DFT results

Ag1 Au1 Pt3 in Cm, monoclinic, R3m atomic arrangement / DFT (PBEsol) / volume per atom 15.6 Å³ per atom